Crystal & System & Method & new Hf-Ge bond length in the product [angstrom] \\
\hline
germanium (100)-(2×1) surface, dimer dangling bonds each saturated by one H & reaction Ge-H* + HfCl4 → Ge-HfCl3* + HCl (ligand exchange on a hydrogen-ended surface), 1.28 nm² surface cell & r2SCAN+rVV10 & 2.65 \\